Crystal; Case; Method; Remark; Energy barrier to migration with the cell volume changed hydrostatically by -1.5% [eV]; Energy barrier to migration with the cell volume changed hydrostatically by +1.5% [eV]; Activation energy for migration in the most favorable orientation, (001) biaxial strain of -2% [eV]; Activation energy for migration in the most favorable orientation, (001) biaxial strain of +2% [eV]; Migration energy at -1% strain under uniaxial stress along [110], most favorable orientation [eV]; Migration energy at +1% strain under uniaxial stress along [110], most favorable orientation [eV]
3C-GaP; interstitial antimony diffusion, path: the lowest for long-range travel, charge +1; r2SCAN; "a rival form or path lies close; not checked against measurements"; 1.231; 1.290; 1.407; 1.423; 1.255; 1.278